According to PBEsol ΔSCF on HSE06 geometries, a Zr atom (bonded to 6 O at 2.06 to 2.26 Å; 2.4 Å from the defect's centre; 4.7 Å into the amorphous ZrO2 from the interface) at an O vacancy (charge +2; 5.7 Å into the amorphous ZrO2 from the interface) in a stack of amorphous ZrO2 on amorphous Al2O3 (remark: atoms' shifts narrowly missed their lab check; one small model of the interface; includes a wider rearrangement of the stack) has a core-level Zr 3d binding-energy shift (relative to the same atom without the defect) of 0.42 eV, an initial-state part of the Zr 3d shift (relative to the same atom without the defect) of 0.50 eV and a final-state (screening) part of the Zr 3d shift (relative to the same atom without the defect) of -0.08 eV.